{"compound": "C7H9AuCl2N", "space_group": "C2/m", "method": "r2SCAN+rVV10 shifted to the HSE06 gap", "calculated excess of the optical onset over the energy gap [eV]": 0.46, "lowest photon energy with direct absorption coefficient α_dir ≥ 10 μm⁻¹ [eV]": 3.55, "direct optical absorption coefficient α at λ = 589 nm [per μm]": 0.00, "theoretical maximum power conversion efficiency of a 0.5 μm thick solar cell from direct absorption [%]": 6.3}
{"compound": "Cu2Cr3TaS8", "space_group": "Pmna", "method": "r2SCAN shifted to the HSE06 gap", "calculated excess of the optical onset over the energy gap [eV]": 0.09, "lowest photon energy with direct absorption coefficient α_dir ≥ 10 μm⁻¹ [eV]": 1.61, "direct optical absorption coefficient α at λ = 589 nm [per μm]": 28, "theoretical maximum power conversion efficiency of a 0.5 μm thick solar cell from direct absorption [%]": 22.6}